Computed values

glassy InGaZnO4, O atom (bonded to 3 In and 1 Ga; 2.72 Å from the defect) at interstitial H (charge -1; as a hydroxyl; nearest metals Zn at 2.5 Å, Ga at 2.6 Å, Ga at 2.6 Å, Zn at 2.7 Å and In at 3.0 Å) | HSE06 on r²SCAN geometries (remark: such values missed their lab check; a learned potential made the glass; it may ionize in a larger cell; metals trap two of the electrons, and in HSE06 such forms are almost never as stable as charge +1; includes a lasting rearrangement of the glass) | ¹⁷O NMR quadrupolar coupling parameter C_Q: 1.66 MHz
α-quartz SiO2 (P3221), P on Si's site, charge 0, spin 1/2, about C2 symmetry, nucleus: Si with 4 O at 1.61 to 1.62 Å, 3.02 Å from the atom with the most spin, mean of 2 alike | PBEsol on HSE06 geometries (remark: this charge is never the stable one) | integrated spin magnetization in the atom's Voronoi volume: 0.005 electrons